With r²SCAN, we obtain for a rhodium substitutional on cobalt in cubic Co4SnSb12 (space group Im-3) (1/8 substitution) an average DOS within approximately ±0.4 eV of the Fermi level of 0.318 states/eV per atom. With PBEsol, we obtain for orthorhombic Sc7MoN8 (space group Fmmm) (two dopants in close proximity) an average DOS within approximately ±0.4 eV of the Fermi level of 0.145 states/eV per atom. Calculations on a neutral O interstitial in ScRhNi2B (space group P4/mmm) (30-atom cell) with HSE06 yield an average DOS within approximately ±0.4 eV of the Fermi level of 0.374 states/eV per atom. With rev-vdW-DF2, we obtain for rhombohedral Bi4SeS2 (space group R-3m) an average DOS within approximately ±0.4 eV of the Fermi level of 0.210 states/eV per atom. Calculations on ZrReSe4 (space group C2/m) with LDA yield an average DOS within approximately ±0.4 eV of the Fermi level of 0.500 states/eV per atom. With PBEsol, we obtain for a neutral manganese monovacancy (next to 7 Ni and 5 Pd) in orthorhombic Mn2FePd3Ni6 (space group Amm2) (calculated in a cell of 24 atoms) an average DOS within approximately ±0.4 eV of the Fermi level of 1.062 states/eV per atom, a spin polarization near the Fermi level of -18.53 %, a cell spin magnetic moment of 25.42 μ_B and a largest local spin magnetic moment μ_spin of 3.432 μ_B. Calculations on a neutral niobium monovacancy (site 3 of 5) in orthorhombic Nb8As3P5 (space group Cmm2) (calculated in a cell of 32 atoms) with PBEsol yield an average DOS within approximately ±0.4 eV of the Fermi level of 0.441 states/eV per atom. Calculations on a neutral Pd-on-Cu antisite in Hf4PdCu (space group Cmmm) (36-atom cell) with r2SCAN+D3(BJ)-ATM yield an average DOS within approximately ±0.4 eV of the Fermi level of 0.599 states/eV per atom. Calculations on Hf substituting for Ti (11-fold site) in Ti6GeSi2 (space group P31m) (1 in 18) with r2SCAN-L yield an average DOS within approximately ±0.4 eV of the Fermi level of 0.686 states/eV per atom. With vdW-DF2, we obtain for a gold substitutional on silver in orthorhombic AgCu7 (space group Fmmm) (1/4 substitution) an average DOS within approximately ±0.4 eV of the Fermi level of 0.311 states/eV per atom. With SG4, we obtain for ScRhAs (space group Pnma) an average DOS within approximately ±0.4 eV of the Fermi level of 0.612 states/eV per atom. Calculations on Pt5NiAs (space group Pmmm) with r²SCAN (remark: doubtful: the run may have ended in a false, metastable or unconverged electronic or spin state) yield an average DOS within approximately ±0.4 eV of the Fermi level of 0.800 states/eV per atom and a largest local spin magnetic moment μ_spin of 1.192 μ_B. Calculations on Lu substituting for Au in A15 V3Au (space group Pm-3n) (25% Lu) with HSE06 yield an average DOS within approximately ±0.4 eV of the Fermi level of 0.804 states/eV per atom. Calculations on Ca3Ag6Sn4Si2 (space group C2/m) with PBEsol yield an average DOS within approximately ±0.4 eV of the Fermi level of 0.332 states/eV per atom and an energy of mixing ΔE_mix (reference states: CaAg2Si2 and CaAg2Sn2, both in space group I4/mmm) of 14.05 meV atom⁻¹. With r2SCAN+SOC, we obtain for Sb substituting for Mo in MoN (space group P3m1) (1 in 18) an average DOS within approximately ±0.4 eV of the Fermi level of 0.525 states/eV per atom. With r²SCAN, we obtain for a neutral ruthenium-on-silicon antisite defect (11-fold site) in trigonal Ru2Ni5Ge2Si2 (space group P3m1) (calculated in a cell of 33 atoms) an average DOS within approximately ±0.4 eV of the Fermi level of 0.665 states/eV per atom. With PBEsol+SOC, we obtain for tetragonal V4Al5 (space group I4/mmm) an average DOS within approximately ±0.4 eV of the Fermi level of 0.720 states/eV per atom. With r2SCAN-L, we obtain for Hf2Mn3Ga (space group R-3m) an average DOS within approximately ±0.4 eV of the Fermi level of 1.045 states/eV per atom. Calculations on MgIn5Se8 (space group I-4m2) with PBEsol yield an average DOS within approximately ±0.4 eV of the Fermi level of 0.212 states/eV per atom. With PBEsol, we obtain for Ge substituting for Sb (site 2 of 2) in In4Sb3Se (space group I-42m) (1 in 12) an average DOS within approximately ±0.4 eV of the Fermi level of 0.262 states/eV per atom. With SOGGA, we obtain for a neutral nickel-on-copper antisite defect in hexagonal Ni7Cu2 (space group P-62m) (calculated in a cell of 27 atoms) an average DOS within approximately ±0.4 eV of the Fermi level of 1.541 states/eV per atom, a spin polarization near the Fermi level of -60.02 %, a cell spin magnetic moment of 12.18 μ_B and a largest local spin magnetic moment μ_spin of 0.671 μ_B. Calculations on a neutral copper-on-gallium antisite defect in orthorhombic ZrCuGa (space group Imm2) (calculated in a cell of 24 atoms) with HSE06 yield an average DOS within approximately ±0.4 eV of the Fermi level of 0.561 states/eV per atom. With PBEsol, we obtain for orthorhombic Sc5Ga2Te (space group Fmmm) an average DOS within approximately ±0.4 eV of the Fermi level of 1.228 states/eV per atom. Calculations on Ta2WO6 (space group P42/mnm) with r²SCAN yield an average DOS within approximately ±0.4 eV of the Fermi level of 0.292 states/eV per atom.